Calculated properties

1. CuO (copper(II) oxide) in P63mc, (10-10) surface plane, d_slab = 8.0 Å: PBEsol surface energy σ 0.57 J/m2